Calculated properties

•C≡Si3 center with O added close to the SiO$_{2}$/4H-SiC{0001} interface, depth 1.0 Å in the 4H-SiC, SiO$_{2}$ on C-face (000$\bar{1}$), interface 2 by r²SCAN (remark: one site in one model; a lower structure may be missing; the same calculation in HSE06 missed its lab check) => transition level above valence band of 4H-SiC (+1/0) 0.35 eV